First-principles data

Calculations on lanthanum molybdenum nitride (La$_{2}$MoN$_{3}$) [Immm] with DFT-r2SCAN yield a bare intraband plasma frequency ħω_p of 3.46 eV, a minimum Drude plasma frequency over polarization directions of 2.23 eV, a lowest plasmon energy of 1.11 eV, an optical transparency window width ΔE above the plasmon of 0.00 eV, a solar absorptance α$_{s}$ (opaque) of 58 % and a VLT (10 nm film) of 46 %.
With DFT-r2SCAN, we obtain for Ca$_{2}$Mg$_{4}$Zn$_{3}$ intermetallic [C2/m] a bare intraband plasma frequency ħω_p of 4.33 eV, a minimum Drude plasma frequency over polarization directions of 2.88 eV, a lowest plasmon energy of 10.94 eV, a plasmonic FOM (−Re ε/Im ε) at 633 nm of 1.1, a solar absorptance α$_{s}$ (opaque) of 25 % and a VLT (10 nm film) of 24 %.
Calculations on NiPdGa intermetallic [Cm] with DFT-r2SCAN yield a bare intraband plasma frequency ħω_p of 4.95 eV, a minimum Drude plasma frequency over polarization directions of 3.36 eV, a lowest plasmon energy of 15.53 eV, a plasmonic FOM (−Re ε/Im ε) at 633 nm of 0.36, a solar absorptance α$_{s}$ (opaque) of 38 % and a VLT (10 nm film) of 26 %.
With DFT-r2SCAN, we obtain for HfTaTc$_{2}$ intermetallic [Fm$\bar{3}$m] a bare intraband plasma frequency ħω_p of 6.55 eV, a lowest plasmon energy of 15.38 eV, a solar absorptance α$_{s}$ (opaque) of 43 %, a VLT (10 nm film) of 17 % and an average imaginary part of the interband relative permittivity (800–2500 nm) of 16.
With DFT-r2SCAN, we obtain for SrLa$_{4}$In$_{5}$ intermetallic [P4/mmm] a bare intraband plasma frequency ħω_p of 3.15 eV, a minimum Drude plasma frequency over polarization directions of 2.59 eV, a lowest plasmon energy of 10.16 eV, a plasmonic FOM (−Re ε/Im ε) at 633 nm of 0.22, a solar absorptance α$_{s}$ (opaque) of 39 % and a VLT (10 nm film) of 22 %.
With DFT-r2SCAN, we obtain for MgZn$_{2}$Al$_{2}$ intermetallic [I4/mmm] a bare intraband plasma frequency ħω_p of 7.12 eV, a minimum Drude plasma frequency over polarization directions of 4.41 eV, a lowest plasmon energy of 13.25 eV, a solar absorptance α$_{s}$ (opaque) of 30 %, a VLT (10 nm film) of 7 % and a width of the photon-energy range with hyperbolic dispersion of 0.46 eV.
Calculations on scandium gallium aluminum carbide (Sc$_{2}$GaAlC) [P4/mmm] with DFT-r2SCAN yield a bare intraband plasma frequency ħω_p of 2.28 eV, a lowest plasmon energy of 14.77 eV, a solar absorptance α$_{s}$ (opaque) of 46 %, a VLT (10 nm film) of 24 %, a width of the photon-energy range with hyperbolic dispersion of 0.00 eV and an average imaginary part of the interband relative permittivity (800–2500 nm) of 33.
Calculations on TaPt$_{3}$ intermetallic [P2$_{1}$/m] with DFT-r2SCAN yield a bare intraband plasma frequency ħω_p of 2.68 eV, a minimum Drude plasma frequency over polarization directions of 2.05 eV, a solar absorptance α$_{s}$ (opaque) of 45 %, a VLT (10 nm film) of 18 %, a width of the photon-energy range with hyperbolic dispersion of 0.00 eV and an average imaginary part of the interband relative permittivity (800–2500 nm) of 35.
With DFT-r2SCAN, we obtain for ScTiCu4Ga2 [P4/mmm] a bare intraband plasma frequency ħω_p of 4.32 eV, a minimum Drude plasma frequency over polarization directions of 4.26 eV, a lowest plasmon energy of 14.77 eV, a solar absorptance α$_{s}$ (opaque) of 50 %, a VLT (10 nm film) of 37 % and a width of the photon-energy range with hyperbolic dispersion of 0.00 eV.
With DFT-r2SCAN, we obtain for La$_{2}$PtCu$_{3}$Sn$_{4}$ intermetallic [P$\bar{4}$m2] a bare intraband plasma frequency ħω_p of 4.31 eV, a minimum Drude plasma frequency over polarization directions of 3.43 eV, a lowest plasmon energy of 12.97 eV, a plasmonic FOM (−Re ε/Im ε) at 633 nm of 0.14, a solar absorptance α$_{s}$ (opaque) of 41 % and a VLT (10 nm film) of 28 %.
Calculations on Hf3Sn [Pm-3m] with DFT-r2SCAN yield a bare intraband plasma frequency ħω_p of 3.74 eV, a lowest plasmon energy of 17.05 eV, a plasmonic FOM (−Re ε/Im ε) at 633 nm of 0.54, a solar absorptance α$_{s}$ (opaque) of 40 %, a VLT (10 nm film) of 31 % and an average imaginary part of the interband relative permittivity (800–2500 nm) of 44.
With DFT-r2SCAN, we obtain for Au$_{5}$Ga$_{4}$ intermetallic [I4/m] a bare intraband plasma frequency ħω_p of 4.83 eV, a minimum Drude plasma frequency over polarization directions of 4.62 eV, a lowest plasmon energy of 10.76 eV, a plasmonic FOM (−Re ε/Im ε) at 633 nm of 0.57, a solar absorptance α$_{s}$ (opaque) of 30 % and a VLT (10 nm film) of 21 %.
Calculations on TiAgZn4 [P6/mmm] with DFT-r2SCAN yield a bare intraband plasma frequency ħω_p of 4.94 eV, a minimum Drude plasma frequency over polarization directions of 4.46 eV, a lowest plasmon energy of 13.92 eV, a solar absorptance α$_{s}$ (opaque) of 45 %, a VLT (10 nm film) of 34 % and a width of the photon-energy range with hyperbolic dispersion of 0.00 eV.
With DFT-r2SCAN, we obtain for NbMnAl$_{2}$ intermetallic [P4/mmm] a bare intraband plasma frequency ħω_p of 4.76 eV, a minimum Drude plasma frequency over polarization directions of 4.09 eV, a lowest plasmon energy of 18.26 eV, a plasmonic FOM (−Re ε/Im ε) at 633 nm of 0.03, a solar absorptance α$_{s}$ (opaque) of 40 % and a VLT (10 nm film) of 22 %.
Calculations on Mg$_{2}$Ag$_{8}$Zn intermetallic [Imm2] with DFT-r2SCAN yield a bare intraband plasma frequency ħω_p of 7.29 eV, a minimum Drude plasma frequency over polarization directions of 7.08 eV, a lowest plasmon energy of 7.19 eV, a plasmonic FOM (−Re ε/Im ε) at 633 nm of 3.6, a solar absorptance α$_{s}$ (opaque) of 14 % and a VLT (10 nm film) of 44 %.
Calculations on Ru4CuGa5 [P4/mmm] with DFT-r2SCAN yield a bare intraband plasma frequency ħω_p of 5.47 eV, a minimum Drude plasma frequency over polarization directions of 3.64 eV, a lowest plasmon energy of 19.57 eV, a solar absorptance α$_{s}$ (opaque) of 42 %, a VLT (10 nm film) of 35 % and a width of the photon-energy range with hyperbolic dispersion of 0.00 eV.
With DFT-r2SCAN, we obtain for Sr$_{2}$PdAu$_{3}$Al$_{4}$ intermetallic [P$\bar{4}$m2] a bare intraband plasma frequency ħω_p of 4.76 eV, a minimum Drude plasma frequency over polarization directions of 3.59 eV, a lowest plasmon energy of 10.13 eV, a plasmonic FOM (−Re ε/Im ε) at 633 nm of 0.64, a solar absorptance α$_{s}$ (opaque) of 30 % and a VLT (10 nm film) of 29 %.
Calculations on Sr$_{2}$Ga$_{3}$Al$_{4}$Sn intermetallic [P$\bar{4}$m2] with DFT-r2SCAN yield a bare intraband plasma frequency ħω_p of 4.78 eV, a minimum Drude plasma frequency over polarization directions of 1.72 eV, a lowest plasmon energy of 12.79 eV, a solar absorptance α$_{s}$ (opaque) of 38 %, a VLT (10 nm film) of 15 % and a width of the photon-energy range with hyperbolic dispersion of 0.48 eV.
Calculations on calcium zirconium titanium arsenide (Ca$_{2}$ZrTiAs$_{4}$) [P2/m] with DFT-r2SCAN yield a bare intraband plasma frequency ħω_p of 2.25 eV, a minimum Drude plasma frequency over polarization directions of 1.92 eV, a lowest plasmon energy of 16.73 eV, a solar absorptance α$_{s}$ (opaque) of 58 %, a VLT (10 nm film) of 47 % and a width of the photon-energy range with hyperbolic dispersion of 0.00 eV.
Calculations on scandium gallium germanide (Sc$_{2}$GaGe$_{2}$) [P4/mbm] with DFT-r2SCAN yield a bare intraband plasma frequency ħω_p of 3.79 eV, a minimum Drude plasma frequency over polarization directions of 3.59 eV, a lowest plasmon energy of 15.87 eV, a solar absorptance α$_{s}$ (opaque) of 43 %, a VLT (10 nm film) of 17 % and a width of the photon-energy range with hyperbolic dispersion of 0.00 eV.
Calculations on barium aluminum germanide (Ba$_{3}$Al$_{2}$Ge$_{2}$) [Immm] with DFT-r2SCAN yield a bare intraband plasma frequency ħω_p of 2.03 eV, a minimum Drude plasma frequency over polarization directions of 0.59 eV, a lowest plasmon energy of 0.63 eV, an optical transparency window width ΔE above the plasmon of 0.00 eV, a solar absorptance α$_{s}$ (opaque) of 59 % and a VLT (10 nm film) of 32 %.
With DFT-r2SCAN, we obtain for ruthenium copper phosphide (Ru$_{6}$CuP$_{4}$) [P$\bar{6}$m2] a bare intraband plasma frequency ħω_p of 2.79 eV, a minimum Drude plasma frequency over polarization directions of 2.23 eV, a lowest plasmon energy of 22.82 eV, a solar absorptance α$_{s}$ (opaque) of 44 %, a VLT (10 nm film) of 21 % and a width of the photon-energy range with hyperbolic dispersion of 0.00 eV.
With DFT-r2SCAN, we obtain for scandium tantalum carbide (Sc$_{5}$TaC$_{4}$) [C2/m] a bare intraband plasma frequency ħω_p of 1.87 eV, a minimum Drude plasma frequency over polarization directions of 1.35 eV, a lowest plasmon energy of 15.70 eV, a plasmonic FOM (−Re ε/Im ε) at 633 nm of 0.08, a solar absorptance α$_{s}$ (opaque) of 53 % and a VLT (10 nm film) of 38 %.
With DFT-r2SCAN, we obtain for Ag$_{2}$Ga$_{4}$Al intermetallic [R$\bar{3}$m] a bare intraband plasma frequency ħω_p of 7.75 eV, a minimum Drude plasma frequency over polarization directions of 5.71 eV, a lowest plasmon energy of 12.58 eV, a plasmonic FOM (−Re ε/Im ε) at 633 nm of 0.92, a solar absorptance α$_{s}$ (opaque) of 17 % and a VLT (10 nm film) of 12 %.
Calculations on Mg$_{3}$In$_{2}$Sn$_{4}$ intermetallic [C2/m] with DFT-r2SCAN yield a bare intraband plasma frequency ħω_p of 6.60 eV, a minimum Drude plasma frequency over polarization directions of 6.45 eV, a lowest plasmon energy of 12.48 eV, a plasmonic FOM (−Re ε/Im ε) at 633 nm of 1.2, a solar absorptance α$_{s}$ (opaque) of 17 % and a VLT (10 nm film) of 11 %.
With DFT-r2SCAN, we obtain for Ag$_{3}$ZnAl$_{2}$ intermetallic [Pmmn] a bare intraband plasma frequency ħω_p of 6.95 eV, a minimum Drude plasma frequency over polarization directions of 6.52 eV, a lowest plasmon energy of 10.35 eV, a plasmonic FOM (−Re ε/Im ε) at 633 nm of 0.41, a solar absorptance α$_{s}$ (opaque) of 27 % and a VLT (10 nm film) of 16 %.
Calculations on KAu$_{4}$In$_{2}$ intermetallic [I4/mcm] with DFT-r2SCAN yield a bare intraband plasma frequency ħω_p of 5.22 eV, a minimum Drude plasma frequency over polarization directions of 4.08 eV, a lowest plasmon energy of 9.05 eV, a plasmonic FOM (−Re ε/Im ε) at 633 nm of 0.24, a solar absorptance α$_{s}$ (opaque) of 32 % and a VLT (10 nm film) of 33 %.
Calculations on NbWTe4 [Cm] with r²SCAN+rVV10 yield a bare intraband plasma frequency ħω_p of 2.46 eV, a minimum Drude plasma frequency over polarization directions of 1.42 eV, a lowest plasmon energy of 19.04 eV, a solar absorptance α$_{s}$ (opaque) of 59 %, a VLT (10 nm film) of 39 % and a width of the photon-energy range with hyperbolic dispersion of 0.00 eV.
Calculations on YIrBN [P4/nmm] with DFT-r2SCAN yield a bare intraband plasma frequency ħω_p of 3.24 eV, a minimum Drude plasma frequency over polarization directions of 3.06 eV, a lowest plasmon energy of 19.43 eV, a solar absorptance α$_{s}$ (opaque) of 55 %, a VLT (10 nm film) of 48 % and a width of the photon-energy range with hyperbolic dispersion of 0.00 eV.
With DFT-r2SCAN, we obtain for fcc Sc a bare intraband plasma frequency ħω_p of 3.65 eV, a lowest plasmon energy of 5.30 eV, a plasmonic FOM (−Re ε/Im ε) at 633 nm of 0.13, a solar absorptance α$_{s}$ (opaque) of 47 %, a VLT (10 nm film) of 40 % and an average imaginary part of the interband relative permittivity (800–2500 nm) of 26.
Calculations on Sc$_{5}$GeS$_{5}$ [C2/m] with DFT-r2SCAN yield a bare intraband plasma frequency ħω_p of 2.95 eV, a minimum Drude plasma frequency over polarization directions of 2.69 eV, a lowest plasmon energy of 0.97 eV, an optical transparency window width ΔE above the plasmon of 0.11 eV, a solar absorptance α$_{s}$ (opaque) of 67 % and a VLT (10 nm film) of 51 %.
Calculations on Ni$_{3}$Zn$_{2}$In intermetallic [P4/mmm] with DFT-r2SCAN yield a bare intraband plasma frequency ħω_p of 5.79 eV, a minimum Drude plasma frequency over polarization directions of 5.70 eV, a lowest plasmon energy of 13.33 eV, a plasmonic FOM (−Re ε/Im ε) at 633 nm of 0.59, a solar absorptance α$_{s}$ (opaque) of 40 % and a VLT (10 nm film) of 43 %.